First-principles data

rutile TiO₂ in No. 136, Re replacing Ti (Re_Ti), charge +3, atom: O with 1 Re at 1.86 Å and 2 Ti at 2.10 to 2.12 Å, 1.9 Å from the defect
functional: r2SCAN
ground-state Bader charge of O: -1.06 e
defect-induced change in the Bader charge on oxygen: 0.11 e

amorphous In-Ga-Zn oxide (In:Ga:Zn = 3:1:1), O atom (bonded to 1 In, 1 Ga and 1 Zn; 2.36 Å from the defect) at an O vacancy (charge +2; the missing O was bonded to 2 In and 1 Ga; nearest metals Ga at 2.1 Å, In at 2.2 Å, In at 2.3 Å, In at 3.2 Å and Zn at 3.3 Å)
functional: r2SCAN
remark: such values missed their lab check; a learned potential made the glass; includes a lasting rearrangement of the glass
¹⁷O quadrupole coupling constant (C_Q): 5.52 MHz
electric-field-gradient (EFG) asymmetry η: 0.05

hexagonal Ta₂AlC in No. 194, vacancy-mediated migration of Ni, replacing aluminum, with an aluminum-site vacancy as its partner
functional: HSE06 on r2SCAN geometries
remark: not checked against measurements; a lower path may be missing; a hybrid on so coarse a k-mesh is unreliable in a metal; activation energies built on it missed their lab check
in-plane migration barrier, (001) plane: 0.67 eV

bare Al(111), band of the Al-F stretch of F bonded to two Al (one mode per cell) at the reacting site after the step MoF6 → MoF5* + F*, 1.1 nm² cell
functional: PBEsol
remark: not checked against measurements; the product may have lower forms
IR intensity per cell with the field normal to the surface: 2.1 km/mol